According to r²SCAN, In-doped wurtzite AlN with In on 41.7% of cation sites (fully relaxed, single Al$_{28}$In$_{20}$N$_{48}$ SQS, single domain) (remark: not checked against measurements) has a stiffness tensor element c$_{11}$ of 308 GPa, a stiffness tensor element c$_{12}$ of 124 GPa, a stiffness tensor element c$_{13}$ of 101 GPa, a stiffness tensor element c$_{33}$ of 318 GPa and a stiffness tensor element c$_{44}$ of 83 GPa.